Computed values

When the (100) surface of IrRhGe4 (I41/amd) (8.3 Å film) is calculated with hybrid DFT (HSE06), the density of states within about 0.2 eV of the Fermi level is 0.341 states/eV per atom. When a (110)-oriented surface of Cu3AsTe4 (Pmn21) (10.9 Å thick layer) is calculated with r²SCAN+SOC, the density of states within about 0.2 eV of the Fermi level is 0.519 states/eV per atom. We ran WC on Pt2BaAsSb (P21/m) (remark: doubtful) and found that its density of states within about 0.2 eV of the Fermi level is 0.482 states/eV per atom. We ran GAM on Sc4SiTe3 (I4/mmm) and found that its density of states within about 0.2 eV of the Fermi level is 0.476 states/eV per atom. We ran DFT (PBEsol) on a (001)-oriented surface of Ni4YSb2 (P42/mnm) (10.0 Å thick layer) and found that its density of states within about 0.2 eV of the Fermi level is 0.914 states/eV per atom. We ran r²SCAN+SOC on a (10-10)-oriented surface of SnPd6Sb2 (P-62m) (6.4 Å thick layer) and found that its density of states within about 0.2 eV of the Fermi level is 0.497 states/eV per atom. When CuAgLa2 (P4/mmm) is calculated with r²SCAN+SOC, the density of states within about 0.2 eV of the Fermi level is 0.906 states/eV per atom and the mean Fermi velocity is 4.153 10⁵ m/s. We ran MS-B86bl on a (001)-oriented surface of Bi3Sn2Au4 (C2/m) (8.1 Å thick layer) (remark: doubtful) and found that its density of states within about 0.2 eV of the Fermi level is 0.416 states/eV per atom. We ran DFT (PBEsol) on a (110)-oriented surface of TiZrMg2 (P4mm) (4.2 Å thick layer) and found that its density of states within about 0.2 eV of the Fermi level is 1.213 states/eV per atom. We ran HSEsol on Pt3Fe2 (Fdd2) and found that its density of states within about 0.2 eV of the Fermi level is 0.357 states/eV per atom, its spin polarisation near the Fermi level is -30.64 % and its largest spin moment on one atom is 3.614 μB. When a (11-20)-oriented surface of Ag2AuPt (R-3m) (4.2 Å thick layer) is calculated with DFT (PBEsol) (remark: doubtful), the density of states within about 0.2 eV of the Fermi level is 0.609 states/eV per atom. We ran DFT (PBEsol) on the (0001) surface of rhombohedral Ni3Se2 (R32) (9.5 Å film) and found that its density of states within about 0.2 eV of the Fermi level is 0.891 states/eV per atom. When the (110) surface of VAgAl2 (P4/mmm) (7.8 Å film) is calculated with HSE12s, the density of states within about 0.2 eV of the Fermi level is 0.350 states/eV per atom. When a (10-10)-oriented surface of Pt6FeV2 (P-62m) (19.1 Å thick layer) is calculated with DFT (PBEsol) (remark: not the ground state; doubtful: the cells may be in different spin or electronic states, so their differences needn't come from the stated change), the density of states within about 0.2 eV of the Fermi level is 0.830 states/eV per atom, the spin polarisation near the Fermi level is -11.80 % and the largest spin moment on one atom is 3.029 μB. When the (100) surface of Cu3In (I4/mmm) (9.5 Å film) is calculated with BEEF-vdW, the density of states within about 0.2 eV of the Fermi level is 0.351 states/eV per atom. When a (100)-oriented surface of Cu2La4O (I4/mmm) (4.9 Å thick layer) is calculated with r²SCAN+rVV10, the density of states within about 0.2 eV of the Fermi level is 1.176 states/eV per atom. When the (100) surface of TiNi3Al4 (I4/mmm) (5.8 Å film) is calculated with HSEsol, the density of states within about 0.2 eV of the Fermi level is 0.367 states/eV per atom, the spin polarisation near the Fermi level is 4.81 % and the largest spin moment on one atom is 1.495 μB. We ran DFT (PBEsol) on a (10-10)-oriented surface of RhIrTa (P63/mmc) (7.6 Å thick layer) and found that its density of states within about 0.2 eV of the Fermi level is 0.694 states/eV per atom. When a (11-20)-oriented surface of BiSn2Au (R-3m) (8.5 Å thick layer) is calculated with rMS-RPBEl (remark: doubtful), the density of states within about 0.2 eV of the Fermi level is 0.521 states/eV per atom. When a (110)-oriented surface of AgNiMg2 (P4/mmm) (6.5 Å thick layer) is calculated with DFT (r2SCAN) (remark: doubtful), the density of states within about 0.2 eV of the Fermi level is 0.453 states/eV per atom. When a (100)-oriented surface of ScLa2Te2S2 (I4/mmm) (4.8 Å thick layer) is calculated with hybrid DFT (HSE06), the density of states within about 0.2 eV of the Fermi level is 0.475 states/eV per atom. We ran DFT (r2SCAN) on a (101)-oriented surface of Ag2Au4Ca (I4/mmm) (12.8 Å thick layer) and found that its density of states within about 0.2 eV of the Fermi level is 0.293 states/eV per atom. We ran DFT (PBEsol) on a (100)-oriented surface of HgNaRb2F6 (I4/m) (12.3 Å thick layer) and found that its density of states within about 0.2 eV of the Fermi level is 0.886 states/eV per atom. When Ga3In2N3As2 (Cm) is calculated with DFT (LDA), the density of states within about 0.2 eV of the Fermi level is 0.082 states/eV per atom. We ran HISS on a (010)-oriented surface of Ni2Ti2GeSi (Pmc21) (21.1 Å thick layer) and found that its density of states within about 0.2 eV of the Fermi level is 0.201 states/eV per atom. When a (100)-oriented surface of BiZnBaSb (I4/mmm) (11.3 Å thick layer) is calculated with HISS, the density of states within about 0.2 eV of the Fermi level is 0.290 states/eV per atom. When MnTlCs2Cl6 (Fm-3m) is calculated with DFT (r2SCAN), the density of states within about 0.2 eV of the Fermi level is 0.204 states/eV per atom, the spin polarisation near the Fermi level is 100 %, the shear modulus (Hill average) is 9.08 GPa, the Young's modulus (Hill average) is 24.15 GPa, the elastic constant C11 is 37.39 GPa and the elastic constant C12 is 16.69 GPa. We ran DFT (PBEsol) on a (001)-oriented surface of AuPd6Fe2 (Fmmm) (11.7 Å thick layer) and found that its density of states within about 0.2 eV of the Fermi level is 0.783 states/eV per atom, its spin polarisation near the Fermi level is -61.77 % and its largest spin moment on one atom is 3.411 μB. When a (110)-oriented surface of CuAg4 (P4/mmm) (8.1 Å thick layer) is calculated with r²SCAN+D3(BJ) (remark: doubtful), the density of states within about 0.2 eV of the Fermi level is 0.250 states/eV per atom. When InCaAs (P4/nmm) is calculated with DFT (LDA), the density of states within about 0.2 eV of the Fermi level is 0.308 states/eV per atom. We ran HSEsol on Hf4MoPd (P4/mmm) and found that its density of states within about 0.2 eV of the Fermi level is 1.039 states/eV per atom. We ran DFT (PBEsol) on the (110) surface of Pb2CdSnTe4 (P4mm) (15.8 Å film) and found that its density of states within about 0.2 eV of the Fermi level is 0.107 states/eV per atom.